Crystal & Space group & Method & Maximum thickness-shear electromechanical coupling coefficient k² [%] & Maximum e$_{31}$,f of a clamped film [C/m2] & Maximum energy harvesting figure of merit [GPa] \\
\hline
CrMn$_3$O$_8$ & P6$_3$mc & r²SCAN+U and HSE06 & 3.0 & 0.74 & 3.1 \\
YTa7O19 & P-6c2 & r2SCAN & 0.1 & 0.14 & 0.07 \\
RbLiMoO4 & Cc & r2SCAN & 8.7 & 0.33 & 2.1 \\
PbMnS$_2$O$_8$ & P4$_3$2$_1$2 & r²SCAN+U and HSE06 & 0.0 & 0.07 & 0.03 \\
samarium(III) phosphate (SmPO$_4$) & P6$_4$22 & r2SCAN & 0.0 & 0.04 & 0.03 \\
GaBaF$_5$ & P2$_1$2$_1$2$_1$ & r2SCAN & 0.6 & 0.14 & 0.2 \\
KCd(NO2)3 & R3 & r2SCAN & 6.9 & 0.35 & 1.7 \\
Sr$_4$GeTe$_5$ & I4 & r²SCAN+rVV10 and r²SCAN & 8.6 & 0.95 & 2.7 \\
TaMnZn$_2$O$_6$ & P1 & r²SCAN+U and HSE06 & 4.0 & 1.57 & 7.9 \\
TiGeTe$_4$ & Cmc2$_1$ & r²SCAN+rVV10 and r²SCAN & 3.0 & 0.24 & 0.46 \\
ordered Mg$_{0.5}$Zn$_{0.5}$F$_2$ & Pnc2 & r2SCAN & 0.7 & 0.18 & 0.57 \\
Bi3(Se2O5)(SeO3)3F & P21 & r2SCAN & 0.6 & 0.20 & 0.29 \\